Within r2SCAN, cubic Ru2GaGe [Fm-3m] is found to have an incompressibility of 231 GPa. rhombohedral AlNb3(PO4)6 [R3] was studied in DD-r2SCANH with spin-orbit coupling, where its calculated energy gap equals 6.08 eV. MgO [Fm-3m] was studied in r2SCAN+rVV10, without spin-orbit coupling, averaged at 300 K, over all directions, where its avg. mh* equals 2.22 m_0. Ag4Cd2Al3 [R-3m] was studied in PBEsol, where its ΔHf equals -0.07 eV per atom. Within r2SCAN, rhombohedral PbMg8Si7F48 [R-3] is found to have a cell volume per atom of 11.5 A^3/atom. Within HSE06, rhombohedral CsTiO(OH)3 [R-3m] is found to have a calculated smallest direct gap of 6.51 eV, a calculated energy gap including spin-orbit interaction of 6.49 eV, a theoretical density of 2.93 g cm⁻³ and a signed distance to the hull of all other phases (positive above) of 23 meV per atom. tetragonal Hf5Au10Zn3In2 [I4/mmm] was studied in r2SCAN, where its theoretical density equals 15.07 g cm⁻³, its E_coh equals 4.22 eV per atom and its D(EF) equals 0.28 per eV per atom. monoclinic Rb4Sn2Te7 [C2] was studied in HSE06, where its calculated smallest direct gap equals 1.79 eV. triclinic GdIn16VAs6Se36 [P1] was studied in r2SCAN+rVV10, where its ΔHf equals -0.57 eV per atom. Within HSE06, monoclinic gallium arsenate [P2/c] is found to have a calculated smallest direct gap of 5.39 eV and a calculated energy gap including spin-orbit interaction of 5.33 eV. monoclinic Ir2SbAsS2 [P2_1] was studied in r2SCAN+rVV10, where its cell volume per atom equals 17.4 A^3/atom. Within r2SCAN, the (10-1) surface of LiZr2N3 [C2/c] is found to have a surface energy σ of 1.19 J/m².